chalcopyrite cadmium silicon diphosphide, substitutional Se impurity at the Cd site, 1 in 10; AM05 (remark: doubtful: it includes the strain energy of another functional's geometry); substitution energy: 1.93 eV
Mg2Cd4Se3Te3 (#8), substitutional Sb impurity at the Mg site (next to 3 Se and 1 Te), 1 in 6; PET-OMat-S+D3(BJ) (machine-learned potential); substitution energy: 3.10 eV
Sr2MgAu3Al4 (#21), substitutional Si impurity at the Al site (site 1 of 3), 1 in 12; r2SCAN-L (remark: doubtful: it includes the strain energy of another functional's geometry); substitution energy: 0.60 eV
kesterite CZGS, substitutional Se impurity at the Cu site (site 2 of 2), 1 in 8; SevenNet-l3i5 (machine-learned potential) (remark: doubtful: the cells may differ in a second way, such as a distortion that only some of them made, so their differences needn't come from the stated change); substitution energy: 2.11 eV
Cu2HgSiSTe3 (#8), substitutional Bi impurity at the Hg site, 1 in 4; r2SCAN (remark: doubtful); substitution energy: 0.94 eV
In8Te3Se3S2 (#6), substitutional Zn impurity at the In site (site 7 of 8), 1 in 16; r2SCAN+D4; substitution energy: 0.74 eV
WMo2SnS8 (#187), substitutional Se impurity at the S site (site 1 of 4), 1 in 24; r2SCAN+D3(BJ); substitution energy: 0.46 eV
copper zinc tin sulfide (#31), substitutional Ta impurity at the Sn site, 1 in 4; r2SCAN; substitution energy: -0.66 eV
Cu2CdSiS2Te2 (C2), Bi substituting for Te, 1 in 8; PBEsol; substitution energy: 1.31 eV
enargite-type Cu3SbS4, substitutional Al impurity at the Cu site (site 2 of 2), 1 in 12; r2SCAN; substitution energy: -1.61 eV
Li2NbO3 (C2/m), Zn substituting for Li (site 3 of 3), 1 in 12; PET-OMat-S (machine-learned potential); substitution energy: 2.93 eV
SrPd6Si4 (#187), substitutional Ag impurity at the Pd site (12-fold site), 1 in 18; PET-OMat-S (machine-learned potential); substitution energy: 1.39 eV
calcium subnitride (#166), substitutional O impurity at the N site, 1 in 16; HSE06; substitution energy: -3.78 eV
Sr2In3 (#12), substitutional Hg impurity at the In site (9-fold site), 1 in 18; r2SCAN; substitution energy: 0.04 eV
stannite Cu2CdGeSe4 (I-42m), N substituting for Se, 1 in 16; PET-MAD-S 1.6 (machine-learned potential); substitution energy: 1.86 eV
Ta2V3Mo (#166), substitutional Cr impurity at the vanadium site, 1 in 12; r2SCAN; substitution energy: 0.28 eV
La2PdAs2 (#194), substitutional Pt impurity at the Pd site, 1 in 6; HSE06; substitution energy: -0.07 eV
D022 titanium trialuminide, substitutional Pd impurity at the Al site (site 2 of 2), 1 in 27; vdW-DF3-opt1 (remark: doubtful: it includes the strain energy of another functional's geometry); substitution energy: -0.19 eV
Ba2MgGa4Al3 (#21), substitutional In impurity at the Ga site (site 3 of 3), 1 in 12; r2SCAN; substitution energy: 0.12 eV
Y3AuAl3Ge2 (#157), substitutional Hf impurity at the Y site, 1 in 9; r2SCAN; substitution energy: 1.25 eV
NbAu2 (Cmcm), Li substituting for Au, 1 in 24; PBEsol; substitution energy: 0.35 eV
LiH2OCl (#51), substitutional Se impurity at the Cl site, 1 in 8; PBEsol; substitution energy: 3.29 eV
VRh2Ga (#123), substitutional Au impurity at the Rh site, 1 in 16; rev-vdW-DF2 (remark: doubtful: it includes the strain energy of another functional's geometry); substitution energy: 0.86 eV
Mg3Au2Zn (#123), substitutional Pt impurity at the Au site, 1 in 16; PBEsol; substitution energy: -0.45 eV